Crystal & Space group & Functional & Largest clamped electro-optic coefficient [pm/V] & Largest product of refractive index cubed and clamped Pockels coefficient [pm/V] & Clamped n³r/ε in the optimal direction (ε parallel to the applied field) [pm/V] \\
\hline
orthorhombic KSCN (potassium sulfocyanide) & Ima2 & at 0 K, r2SCAN & 4.23 & 19.5 & 3.32 \\
Fe2P-type barium diiodide & - & at 0 K, r2SCAN+rVV10 & 0.83 & 7.1 & 0.70 \\